Simulation summary

Calculations on tetragonal Sm2O2Te (space group I4/mmm) with r2SCAN+rVV10 yield a modulus of rigidity (G) of 44 GPa and an E of 112 GPa.
With r2SCANh, we obtain for Sr16Y7Bi8MnO48 (space group P-1) a calculated bandgap of 1.57 eV.
Calculations on orthorhombic LaGaTe2 (space group Cmcm) with r2SCANh yield a ΔH_f of -1.30 eV per atom.
Calculations on SnBi (space group Fm-3m) with r²SCAN yield a total magnetic moment per atom of 0.00 Bohr magnetons per atom.